Simulation summary

amorphous Si3N4 with 4.3×10¹⁴ cm⁻² NH2 and 4.3×10¹⁴ cm⁻² NH, reaction N-H* + SiMe2(nOct)(NMe2) → N-SiMe2(nOct)* + HNMe2 (SiMe2(nOct)(NMe2) = (dimethylamino)dimethyl(octyl)silane), 2.33 nm² cell, gas at 10 Pa
functional: transition-state theory on optB88-vdW//r2SCAN+rVV10
remark: not checked against measurements; its edge-sharing tetrahedra may be unusually reactive; one patch of a glass that a learned potential made; the slab has a lower form
Arrhenius activation energy of desorption of the gaseous product (250 °C): 0.50 eV
log10 of the rate constant of desorption of the gaseous product in s⁻¹ (250 °C): 12.2

amorphous SiO2 with 4.1 OH per nm², carrying the product of O-H* + Mo(C6H6)2 → O-Mo(C6H6)(C6H6·H)*, reaction Mo(C6H6)(C6H6·H)* + H2 → MoH(C6H6)(C6H6·H)* + H* (with that H on an atom that held the fragment, and then MoC12H14 leaves to the gas), 1.45 nm² cell, gas at 10 Pa
functional: transition-state theory on optB88-vdW//r2SCAN+rVV10
remark: not checked against measurements; one patch of a glass that a learned potential made; the precursor's own reaction is doubtful; the slab has a lower form; with estimated vibrations
Arrhenius activation energy of desorption of the gaseous product (250 °C): 1.52 eV
log10 of the rate constant of desorption of the gaseous product in s⁻¹ (250 °C): 4.6